KTaO3 in Pm-3m, Se substituting for O, 1 in 24 / r²SCAN / average bond length at the dopant site (2 nearest neighbors): 2.475 Å / relative change in volume per atom: 9.044 %
NaTlS₃ in Cm, chlorine dopant on a sulfur site (next to 2 S), 1 out of 18 / r²SCAN / average bond length at the dopant site (2 nearest neighbors): 2.674 Å / relative change in volume per atom: 5.474 %
mercury(II) cyanamide (HgCN₂) in P2₁/c, zinc dopant on a mercury site, 25% Zn substitution / rVV10 (remark: doubtful) / average bond length at the dopant site (2 nearest neighbors): 2.065 Å
AgC2N3 in Pnma, Bi substituting for Ag, 25% Bi / r²SCAN / average bond length at the dopant site (2 nearest neighbors): 2.405 Å / relative change in volume per atom: 8.783 %
MgInCl₃ in Pm3̄m, bromine dopant on a chlorine site, 1 out of 24 / r²SCAN (remark: doubtful: the cell's symmetry or starting geometry may have kept it from a lower structure) / average bond length at the dopant site (2 nearest neighbors): 2.605 Å / relative change in volume per atom: 0.864 %
Rb₂Sb₂Al₂O₇ in P3̄m1, chlorine dopant on an oxygen site (5-fold site), 1 out of 14 / HSE06 / average bond length at the dopant site (2 nearest neighbors): 2.613 Å / relative change in volume per atom: 3.487 %
RbCl₃ in P1̄, bromine dopant on a chlorine site (site 2 of 3), 1 out of 18 / HSE06 / average bond length at the dopant site (2 nearest neighbors): 2.391 Å
cubic barium zirconate, phosphorus dopant on an oxygen site, 16.7% P substitution / PBEsol / average bond length at the dopant site (2 nearest neighbors): 2.597 Å / relative change in volume per atom: 11.28 %
cubic double perovskite strontium aluminum tantalate, sulfur dopant on an oxygen site, 16.7% S substitution / HSE06 / average bond length at the dopant site (2 nearest neighbors): 2.546 Å / relative change in volume per atom: 29.64 %
AgNCO in Cmcm, Sc substituting for Ag, 12.5% Sc / r2SCAN+rVV10 / average bond length at the dopant site (2 nearest neighbors): 2.080 Å
BaBi2O6 in P-31m, P substituting for O, 1 in 18 / r²SCAN / average bond length at the dopant site (2 nearest neighbors): 2.156 Å / relative change in volume per atom: 6.297 %
K₂AgVSe₄ in Fddd, tellurium dopant on a selenium site, 1 out of 16 / HSE06 / average bond length at the dopant site (2 nearest neighbors): 2.636 Å / relative change in volume per atom: 1.314 %